DFT results

According to WC, L12 Fe3Ga (space group Pm-3m) has a mean density of states in a window of roughly ±0.4 eV centred on EF of 0.695 states/eV per atom, a near-EF spin polarization of -12.80 % and a highest spin moment of any atom of 2.286 μ_B. Measurements on Fe3Ga (Fm-3m) find an ordered moment of 2.18 μB (for Fe, 298 K, site D).
According to DFT-r2SCAN, N substituting for O (N_O) (next to 1 Cr, 2 Ni and 1 Zn) in NiCrZnO₄ (space group Imma, #74) (1/16 substitution) has a mean density of states in a window of roughly ±0.4 eV centred on EF of 0.319 states/eV per atom, a near-EF spin polarization of 99.26 %, a total magnetic moment per cell of 15 μ_B and a highest spin moment of any atom of 2.348 μ_B.
At the r2SCAN+D4 level, a neutral In vacancy (V_In) (site 1 of 4) in GaIn₂P₂As (space group Pm, #6) (24-site supercell, all Δμ = 0 relative to the elemental phases) (remark: doubtful) shows an energy of formation of 4.37 eV.
At the DFT-PBEsol level, Ag substituting for Pd (Ag_Pd) (12-fold site) in Al₂Pd₅ (space group C2/c, #15) (1/20 substitution) shows a substitution energy of 0.66 eV.
According to SevenNet-l3i5 (machine-learned potential), a neutral interstitial O atom (Oᵢ) in Al₃Sc₅N₈ (space group P4mm, #99) (32-site supercell, all Δμ = 0 relative to the elemental phases) has an energy of formation of -0.22 eV.
At the DFT (LDA) level, Hf3TiPt6 (space group Amm2) shows a mean density of states in a window of roughly ±0.4 eV centred on EF of 0.541 states/eV per atom.
According to DFT-r2SCAN, Tl₂Pd₃Se₂ (space group R-3m, #166) has a mean density of states in a window of roughly ±0.4 eV centred on EF of 0.516 states/eV per atom, a Voigt–Reuss–Hill shear modulus of 17.36 GPa, a VRH Young's modulus of 47.05 GPa, a c11 of 85.18 GPa, a c12 of 57.16 GPa and a c13 of 36.30 GPa.
At the DFT-PBEsol level, Sc3AuIn2 (space group P4/mmm) shows a bulk modulus of 82 GPa.
At the vdW-DF3-opt1 level, the (001) surface of ZnWO4 (space group P21/c) (5.1 Å film) shows an EA of 4.71 eV.
At the DFT-HSE06 level, Se substituting for S (Se_S) (5-fold site) in TiIn₃Y₃S₈ (space group R-3m, #166) (1/16 substitution) (remark: doubtful: it includes the strain energy of another functional's geometry) shows a substitution energy of 0.22 eV.
At the DFT-r2SCAN level, Ga substituting for Ge (Ga_Ge) in cubic indium digermanate (1/8 substitution) shows a total magnetic moment per cell of 1 μ_B and a highest spin moment of any atom of 0.075 μ_B.
At the DFT-PBEsol level, Y₆CSe₅ (010) (space group C2/m, #12) (film thickness 5.9 Å) shows a mean density of states in a window of roughly ±0.2 eV centred on EF of 0.643 states/eV per atom.
According to PET-MAD-S 1.6 (machine-learned potential), Ge substituting for Al in ScTiCu4GaAl (space group P4/mmm) (1 in 4) has a substitution energy of 0.65 eV.
According to DFT-r2SCAN, a neutral La vacancy (V_La) in Al₂Pt₃La (space group P6/mmm, #191) (36-site supercell, all Δμ = 0 relative to the elemental phases) has an energy of formation of 2.79 eV.
According to r2SCAN+SOC, a neutral Se vacancy (V_Se) (site 1 of 5) in W₂Ta₂S₃Se₅ (space group P3m1, #156) (48-site supercell, all Δμ = 0 relative to the elemental phases) (remark: doubtful: it includes the strain energy of another functional's geometry) has an energy of formation of 3.32 eV.
At the DFT-HSE06 level, Ga₄V₂Zr (space group I4/mmm, #139) shows a mean density of states in a window of roughly ±0.4 eV centred on EF of 0.315 states/eV per atom, a Voigt–Reuss–Hill shear modulus of 96.13 GPa, a VRH Young's modulus of 236.9 GPa, a c11 of 264.4 GPa, a c12 of 129.2 GPa and a c13 of 64.17 GPa.